Calculated properties

Compound, Case, Theory, Remark, Reactive adsorption energy relative to the gas-phase molecule (negative = exothermic) [eV]
HCl on the α-cristobalite SiO2(101) facet with 4.9 NH2 moieties per nm², "coverage 0.61 per nm², reacted: split into Cl (unbound) and H (on N), 1 Cl-H bond opened", rev-vdW-DF2//r2SCAN+rVV10, "not checked against measurements; the surface is metastable, as it has a lower form; other products may be lower", -0.69
adsorbed HF on a bare α-Al2O3 (0001) surface, "coverage 0.73 per nm², reacted: split into F (on Al) and H (on O), 1 F-H bond opened", ωB97M-V//r2SCAN+rVV10, not checked against measurements, -2.37